CaFe₂HgAs₂ (space group P4mm)
functional: r²SCAN
enthalpy of formation: -0.43 eV atom⁻¹

CsRbAgF6 (space group I-4m2)
functional: r²SCAN
enthalpy of formation: -2.02 eV atom⁻¹

LaBiS₃ (space group Pnma)
functional: HSE06+D3
enthalpy of formation: -1.46 eV atom⁻¹

Li₉Pd₂ (space group C2/m)
functional: r²SCAN
enthalpy of formation: -0.19 eV atom⁻¹

PtBe₂ (space group I4/mmm)
functional: GGA-PBE
enthalpy of formation: -0.51 eV atom⁻¹

Cr3COF3 (space group Imm2)
functional: r2SCAN+rVV10
enthalpy of formation: -1.91 eV atom⁻¹

LiCuBe₅ (space group P-6m2)
functional: r²SCAN
enthalpy of formation: -0.05 eV atom⁻¹

LaGa₂H (space group P3m1)
functional: r²SCAN
enthalpy of formation: -0.70 eV atom⁻¹

Co(OH)₃ (space group P2₁2₁2₁)
functional: r2SCAN+U+rVV10
enthalpy of formation: -1.13 eV atom⁻¹
observed: Co(OH)3 (phase not stated): formation enthalpy -174.6 kcal/mol (298 K)

GdBi2AuO6 (space group P2/m)
functional: r²SCAN
enthalpy of formation: -1.67 eV atom⁻¹

NiGeAs₂O₆ (space group R3)
functional: r2SCAN+rVV10
enthalpy of formation: -1.43 eV atom⁻¹

GdAl₂C (space group R-3m)
functional: r²SCAN
enthalpy of formation: 0.08 eV atom⁻¹

PtBe (space group Pm-3m)
functional: r²SCAN
enthalpy of formation: -0.77 eV atom⁻¹

Ca₅CdSn₃ (space group R-3m)
functional: GGA-PBEsol
enthalpy of formation: -0.57 eV atom⁻¹

LaMgSnBr (space group P-3m1)
functional: r2SCAN+rVV10
enthalpy of formation: -1.16 eV atom⁻¹

K₂SbBrCl₅ (space group P-1)
functional: HSEsol
enthalpy of formation: -1.38 eV atom⁻¹